Computed values

Crystal & System & Method & Remark & Result \\
\hline
interstitial-type O defect near the boundary of non-crystalline Al2O3 on non-crystalline InGaZnO4 & 1.5 Å from interface 1 in a-InGaZnO4, bonded to 1 O for q = +2 and to 1 Al + 1 Ga for q = -2 & r²SCAN & one site in one model; the glass itself may hold the carrier; includes a wider rearrangement of the stack; the defect moves or rebonds away from this site; not converged with the cell's size; its depth differs with its charge; the same calculation in HSE06 missed its lab check & transition level above valence band of amorphous InGaZnO4 (+1/-2) 0.39 eV \\
an O vacancy near the interface of amorphous SiO2 on amorphous InGaZnO4 (model 2) & 4.2 Å into the amorphous InGaZnO4 from interface 1, at a site bonded to 3 Ga & TASK & one site in one model; a metastable level in HSE06; the glass itself may hold the carrier; includes a wider rearrangement of the stack; not converged with the cell's size; a lower structure may be missing; the same calculation in HSE06 missed its lab check & transition level above valence band of amorphous InGaZnO4 (+2/+1) 2.36 eV \\